Computed values

Within r²SCAN+rVV10, the reaction OH* + benzotriazole → C6H4N3* + H2O on amorphous SiO₂ with 4.1 OH per 100 Å² of surface (1.45 nm² cell) (remark: this method missed its lab check on barriers; one patch of a glass that a learned potential made; the slab has a lower form) is found to have an activation barrier from the adsorbed state of 1.35 eV and a ΔE_TS (vs. separated reactants) of -0.09 eV.
The reaction SiH3CH3(g) → SiH2CH3* + H* (dissociative adsorption) at the two atoms of one dimer (bare Si and bare Si) on clean silicon-terminated germanium (001) surface, 2×1 (2.56 nm² cell) was studied in r²SCAN+rVV10 (remark: this method missed its lab check on barriers), where its activation energy from the adsorbed state equals 0.27 eV, its relative energy of the transition state (zero = separated reactants) equals -0.33 eV, its activation energy for the back reaction equals 2.02 eV and its overall barrier height, largest energy difference between any state and a later, higher one equals 0.27 eV.
The etch step (*N)SiF3 + HF(g) → *NH + SiF4(g) (HF breaking the last Si-N back bond; once the site has reacted with 2 HF) on β-Si₃N₄(0001) surface with 6.0 OH groups and 6.0 NH groups per nm² (1.50 nm² cell) was studied in RPBE//r²SCAN+rVV10 (remark: r2SCAN+rVV10 missed its lab check on barriers; a higher saddle may lie on the way; the reference surface relaxed to a lower form; the surface is metastable, as it has a lower form), where its activation energy from the adsorbed state equals 1.18 eV, its transition state energy E_TS referenced to the free reactants equals 0.82 eV and its reverse activation barrier with respect to the adsorbed final state equals 1.80 eV.
Within r²SCAN+rVV10, the reaction BCl3(g) → BCl2* + Cl* (dissociative adsorption) at two neighbouring rebonded atoms at a step's foot (bare Si and bare Si) on otherwise H-covered Si(001)-2×1 with rebonded SB steps (4.73 nm² cell) (remark: this method missed its lab check on barriers; no saddle was found) is found to have a barrier height with respect to the start of the path of 0.00 eV.
Within RPBE//r²SCAN+rVV10, the reaction Mo(NMe2)4 → Mo(NMe2)3* + NMe2* (Mo(NMe2)4 = tetrakis(dimethylamido)molybdenum) on Co(0001) (clean surface) (0.84 nm² cell) (remark: r2SCAN+rVV10 missed its lab check on barriers; crowded by its periodic images) is found to have an activation barrier from the adsorbed state of 0.43 eV and a ΔE_TS (vs. separated reactants) of 1.20 eV.
Within rev-vdW-DF2//r²SCAN+rVV10, the reaction PH3(g) + H* → PH2* + H2(g) (exchange with a surface group; the two bonds swap partners) at a surface Ge atom on Ge(110)-H surface (1.36 nm² cell) (remark: not checked against measurements) is found to have an activation energy from the adsorbed state of 1.94 eV, a relative energy of the transition state (zero = separated reactants) of 1.79 eV, an E_b,rev referenced to the adsorbed products of 2.16 eV and a maximum uphill energy along the full pathway through desorption, from any state to any later one of 1.94 eV.
Within rev-vdW-DF2//r²SCAN+rVV10, the reaction OH* + toluidine → C7H8N* + H2O (toluidine = p-toluidine) on amorphous HfO₂ with 6.7 OH per 100 Å² of surface (1.19 nm² cell) (remark: r2SCAN+rVV10 missed its lab check on barriers; one patch of a glass that a learned potential made) is found to have an activation barrier from the adsorbed state of 1.05 eV and a ΔE_TS (vs. separated reactants) of -0.25 eV.